First-principles data

LC-ωPBE predicts that a C adatom on the hollow site with a dangling bond and three Si back-bonds, near the SiO2 interface on polar 4H-SiC faces (model 3) (0.5 Å into the amorphous SiO2 from interface 1, the Si face, (0001), of 4H-SiC against SiO2, total charge 0, reaction: C• + H2 → C-H + H) (remark: one path at one site in one model; the reactants have a lower arrangement; the same calculation in HSE06 missed its lab check) has an E_IS relative to neutral DB + H2(g) of 0.42 eV.

RPBE gives a Si dangling bond (backed by three Si, a centre of the Pb family) near the interface of HfO2/SiO2 stack on Si(110) (0.6 Å into the Si from interface 4, the lower (110) face of Si against SiO2, total charge 0, reaction: Si• + H2 → Si-H + H) (remark: one path at one site in one model; the released atom ends up bonded, not free; the same calculation in HSE06 missed its lab check) an E_IS relative to neutral DB + H2(g) of 0.28 eV, an E_TS − E(DB⁰) − E(H2, gas) of 1.11 eV and a final-state energy on the reaction path, measured from the unreacted neutral dangling bond and isolated H2 of 0.58 eV.